Computed values

When a Si•(O₂Si) dangling bond near the Si(110)/SiO2 boundary (d_int = 1.4 Å (in a-SiO2, from interface #1)) is calculated with HSE06 hybrid DFT (remark: one site in one model; shallow levels aren't counted), the energetically favored charge state with EF at the VBM of silicon is 1 e and the charge state of lowest formation energy at the Si conduction band minimum is 0.00 e.

We ran r2SCAN meta-GGA on an In atom (bonded to 6 O; 3.96 Å from the defect) at interstitial H (charge +1; as a hydroxyl; nearest metals In at 2.6 Å, In at 2.6 Å, Zn at 2.8 Å, Ga at 3.0 Å and Ga at 3.0 Å) in low-density amorphous InGaZnO4 (5.53 g/cm³) (remark: not checked against measurements; a learned potential made the glass; without the cell's charged background, about 0.2 eV higher per unit of positive charge; with the core hole its sign may differ) and found that its initial-state chemical shift of the In 1s binding energy from its mean in the defect-free film is 0.43 eV and its initial-state chemical shift of the In 1s XPS binding energy from the same atom's defect-free value is 0.09 eV.

When a Hf atom (bonded to 4 Cl, and to 2 Ni and Si of the surface) of intact adsorbed HfCl4 on bare NiSi(010), in the setting Pnma, whose b is the shortest axis (coverage 0.89 per nm²) is calculated with PBEsol ΔSCF on r²SCAN+rVV10 geometries (remark: not checked against measurements; the thin slab distorts; the surface is metastable, as it has a lower form; less sure for a transition metal in a compound), the EB(Hf 4f7/2) + Φ(adsorbate-free surface) − EB(Hf 4f7/2 of Hf bonded to 4 Cl in gas-phase HfCl4) is -3.13 eV.

We ran optB88-vdW//rev-vdW-DF2 on HCN on the (0001) surface of ruthenium (remark: the same calculation in rev-vdW-DF2 missed its lab check) and found that its ΔE_ads (negative for stable adsorption) is -1.86 eV and its formation energy (gas-phase references: CH4, NH3, H2) is 1.23 eV.

We ran r²SCAN-D4//ωB97X-D3(BJ) on the gas-phase ion-pair formation e⁻ + nBuSH → CH2CH2SH⁻ (as loosely held pieces) + C2H5⁺ + e⁻ (parent molecule: 1-butanethiol) (remark: not checked against measurements) and found that its thermodynamic threshold energy at 0 K is 9.77 eV.

We ran r²SCAN+rVV10 on the etch step HCl(g) → Cl (on 1 Hf) + H (on 1 O) (HCl splitting its H-Cl bond, starting over Hf and O) on monoclinic HfO2(-111), hydroxylated (2.3 nm⁻² terminal OH, 2.3 nm⁻² bridging OH, 2.3 nm⁻² H2O) (surface area of 1.31 nm² per cell) (remark: not checked against measurements) and found that its product energy with respect to the separated reactants is -1.58 eV and its reaction energy ΔE for the same dissociation step (most stable product found relative to the isolated reactants, possibly bonded differently than in the equation) is -1.71 eV.

When the first transition state in the aqueous cleavage of the Zr-O bond of Zr(OH)3-OSi(OH)3 (a cluster model of a silicate of Zr) by HCl (3 further explicit waters, etchant at 1 mol/L, its parts already together, a path on which the metal first binds the new group; at this point: Zr-Cl forms) is calculated with ωB97M-V/SMD//B3LYP-D4, the Wiberg bond index (WBI) for the Zr-O bond to the departing group is 0.81, the IAO net charge q(Zr) of the central atom is 1.79 e, the IAO-derived partial atomic charge on the O being displaced is -0.94 e and the Wiberg bond index (WBI) for the incipient Zr–Cl bond is 0.08.

When Hf3Ir5B2 (P4/mbm) (crystal structure from r2SCAN) is calculated with r²SCAN + spin-orbit coupling + Boltzmann transport with a constant mean free path (remark: the same calculation in r2SCAN missed its lab check; a component's sign depends on the scattering that is assumed; so anisotropic that a polycrystal's value can lie far from the mean; numerically unsure, as it hardly conducts in one direction), the normal Hall coefficient at 295 K (low field along a, negative for n-type conduction) is -0.623 ×10⁻¹⁰ m³/C, the weak-field ordinary Hall constant at 295 K for a c-axis field (positive if hole-like) is -183 ×10⁻¹⁰ m³/C and the directionally averaged low-field Hall coefficient R0 at T = 295 K is -61.4 ×10⁻¹⁰ m³/C.